Computed values

Si2GeC (P-4m2); DFT (LDA); bulk elastic modulus 127 GPa
willemite-II Si3N4 (I-43d); PET-OMat-S+D3(BJ) (machine-learned potential); bulk elastic modulus 260 GPa; vs experimental value: Si3N4 (β, P63/m): bulk modulus = 220 GPa (ceramic, isotropic polycrystal)
YSc2In2N5 (I4mm); MACE-MPA-0 (machine-learned potential); bulk elastic modulus 159 GPa
Sc2GaN3 (Immm); r²SCAN+D3(BJ); bulk elastic modulus 221 GPa
ordered Al0.5Ga0.5H3 (Imma); PET-OMat-S (machine-learned potential); bulk elastic modulus 29 GPa
NbMo5 (Cmmm); PET-OMAD-S (machine-learned potential); bulk elastic modulus 241 GPa
CoMnAs2 (Pmn21); SevenNet-0 (machine-learned potential); bulk elastic modulus 121 GPa
ordered Na2Zn0.5Cd0.5S2 (I222); MACE-MPA-0 (machine-learned potential); bulk elastic modulus 27 GPa
ordered Sn0.5Si0.5C (P3m1); DFT (PBE); bulk elastic modulus 159 GPa
Mg4Zn2CdO7 (C2/m); SevenNet-l3i5 (machine-learned potential); bulk elastic modulus 154 GPa
W2MoN3 (P-62m); PET-MAD-S 1.6 (machine-learned potential); bulk elastic modulus 325 GPa
W2MoGe2Si4 (Fmm2); PET-OMAD-S (machine-learned potential); bulk elastic modulus 201 GPa
Pd2Ni5 (C2/m); MEAM (force field); bulk elastic modulus 188 GPa
Cs2HF (R-3m); DFT (PBEsol); bulk elastic modulus 17 GPa
vacancy-ordered double perovskite Cs2SnCl6; DFT (PBEsol); bulk elastic modulus 11 GPa
Co2Ni3 (Immm); MEAM (force field); bulk elastic modulus 201 GPa
YSc7N8 (R-3m); MACE-MPA-0 (machine-learned potential); bulk elastic modulus 182 GPa
ordered In0.4Ga0.2Al0.4As (R3m); MACE-MPA-0 (machine-learned potential); bulk elastic modulus 62 GPa
ordered Sn0.5Ge0.5S2 (P2/m); PET-MAD-S 1.6+D3(BJ) (machine-learned potential); bulk elastic modulus 42 GPa
L12 Ni3Pt (Pm-3m); DFT (PBEsol); bulk elastic modulus 238 GPa
CaMg9FeCo (P-6m2); MACE-MPA-0 (machine-learned potential); bulk elastic modulus 35 GPa
ordered Na0.75Li0.25Ge2N3 (Cm); PET-OMat-S (machine-learned potential); bulk elastic modulus 129 GPa
TiTaRuCo (P4mm); DFT (PBEsol); bulk elastic modulus 215 GPa
NbWTi2O8 (Immm); SevenNet-l3i5 (machine-learned potential); bulk elastic modulus 197 GPa